Calculated properties

According to transition-state theory on optB88-vdW//r2SCAN+rVV10, HfCl4 adsorbed on a full inhibitor layer of acetylacetone (enol) (bound by Hacac → C5H7O2* + ½ H2; 2.5 per nm²) on bare Ru(0001) (1.57 nm² cell) (remark: not checked against measurements; with estimated vibrations) has an Arrhenius activation energy for molecular desorption (250 °C) of 1.20 eV, a log10[k$_{des}$,mol (s⁻¹)] at 150 °C of 3.3, a log10[k$_{des}$,mol (s⁻¹)] at 250 °C of 6.0 and a log10[k$_{des}$,mol (s⁻¹)] at 350 °C of 7.9. At the HSE06 hybrid DFT level, a Si dangling bond (backed by two Si and one O) near the interface of SiO2 on Si(001) under 1.5% biaxial tension (in the silicon, 0.8 Å away from interface 2) (remark: one site in one model) shows a total spin magnetisation in charge state 0 of 1 μ_B, a d(Si–O), shortest bond of the Si atom, q = 0 of 1.638 Å, an IAO charge of the Si atom, charge state 0 of 0.54 e and a maximum on-site spin moment from Hirshfeld partitioning, on Si, charge state 0 of 0.54 μ_B. At the r2SCAN meta-GGA level, an O atom (bonded to 3 In; to 4 In without the defect; 2.55 Å from the defect) at interstitial H (charge +1; as a hydroxyl; nearest metals In at 2.5 Å, In at 2.6 Å, In at 2.7 Å, In at 2.9 Å and In at 3.1 Å) in a-InGaZnO (In:Ga:Zn = 10:1:1) (remark: such values missed their lab check; a learned potential made the glass; includes a lasting rearrangement of the glass) shows a ¹⁷O NMR quadrupolar coupling parameter C_Q of 4.18 MHz and a quadrupolar asymmetry of 0.71. At the HSE06 ΔSCF on r2SCAN geometries level, a C-for-As substitution in B3 aluminum arsenide (charge -1, atom: As with 4 Al at 2.45 to 2.53 Å, 3.9 Å from the defect) (remark: such values missed their lab check) shows a change in arsenic 3d binding energy from its perfect-crystal value of -0.36 eV. At the r2SCAN+rVV10 level, CH group replacing one Se atom in a suspended 1T-PtSe$_{2}$ monolayer (remark: a lower bound, as the guest's own compounds aren't counted; not checked against measurements) shows a formation energy in the neutral charge state in the Pt-rich limit, with C referenced to graphite and H to gas-phase H$_{2}$ of 2.57 eV and a formation energy in the neutral charge state in the Se-rich limit, with C referenced to graphite and H to gas-phase H$_{2}$ of 3.10 eV. At the r2SCAN meta-GGA level, an O atom (bonded to 3 In; 3.97 Å from the defect) at interstitial H (charge +1; as a hydroxyl; nearest metals Zn at 2.4 Å, In at 2.6 Å, Ga at 2.6 Å, In at 2.8 Å and In at 3.1 Å) in a-InGaZnO (In:Ga:Zn = 5:1:3) (remark: such values missed their lab check; a learned potential made the glass) shows a ¹⁷O NMR quadrupolar coupling parameter C_Q of 4.88 MHz and a quadrupolar asymmetry of 0.35. At the r2SCAN meta-GGA level, a Te-for-O substitution in monoclinic hafnia (O sublattice position coordinated by 4 Hf atoms, mean separation 2.20 Å, total spin magnetization 0 μB (charge state +4), 1 μB (charge state +3)) (remark: it has rearranged away from the named sites; one charge is never the lowest (negative U); an unsure charge correction; the host also self-traps holes; such energies were too low in their lab check) shows a vertical luminescence energy for valence-band hole capture, initial defect charge +3 of 0.61 eV and a vertical photoionisation energy for hole release from charge state +4 of 3.45 eV. According to r2SCAN+rVV10, initially clean TiN(100) after adsorption of 11.2 H atoms per nm² (A = 0.71 nm² per surface cell) (remark: a rebuilt layer, which a real surface needn't reach; from a provisional projection) has an average ICOHP of uncleaved nitrogen–titanium back bonds before the surface is modified (raised surface N with 3 added H attached) of -3.38 eV and a mean ICOHP of unbroken N–Ti backbonds after surface modification (lifted surface N bound to 3 added H) of -2.53 eV. At the PBEsol on r2SCAN+rVV10 geometries level, a periodic (001) heterostructure of rutile-structured TiO$_{2}$ and GeO$_{2}$ (alternating 3 and 3 cation planes, zero stress, space group Amm2, ideal rutile axes with a ≤ b) (remark: not checked against measurements) shows a site-averaged aa component of the Ti Born effective charge tensor of 5.92 e, a mean Born charge of titanium in the b direction of 5.92 e, a mean Ti Born charge Z* parallel to the c axis of 5.98 e, a site-averaged aa component of the Ge Born effective charge tensor of 4.28 e, a mean Born charge of germanium in the b direction of 4.28 e and a mean Ge Born charge Z* parallel to the c axis of 5.50 e. At the r2SCAN meta-GGA level, a Ga atom (bonded to 4 O; 2.53 Å from the defect) at interstitial H (charge -1; as a hydroxyl; nearest metals Ga at 2.5 Å, Ga at 2.6 Å, Ga at 2.6 Å, In at 2.7 Å and Ga at 3.4 Å) in a-InGaZnO (In:Ga:Zn = 1:2:1) (remark: not checked against measurements; a learned potential made the glass; metals trap two of the electrons, and in HSE06 such forms are almost never as stable as charge +1; includes a lasting rearrangement of the glass; without the cell's charged background, about 0.2 eV higher per unit of positive charge; with the core hole its sign may differ) shows an initial-state ΔBE(Ga 1s) vs. the Ga mean in the defect-free film of 0.13 eV and a change in the atom's initial-state Ga 1s binding energy on introducing the defect of 0.46 eV. According to a collision-limit estimate on ωB97M(2)//PBE0-D3(BJ), the gas-phase reaction Cu(NEt2) → Cu + NEt2 (remark: not checked against measurements) has a log10 of an upper bound on the high-pressure rate constant in s⁻¹ at 200 °C of -6.5, a log10 of an upper bound on the high-pressure rate constant in s⁻¹ at 300 °C of -2.5 and a log10 of an upper bound on the high-pressure rate constant in s⁻¹ at 400 °C of 0.3. According to r2SCAN+rVV10//rev-vdW-DF2, the reaction H2* → 2 H* on W(110) (remark: the same calculation in rev-vdW-DF2 missed its lab check) has an E$_{TS}$ − E$_{IS}$, with the adsorbed reactant as initial state of 0.02 eV and an E$_{TS}$ relative to the gas-phase reactant of -0.55 eV.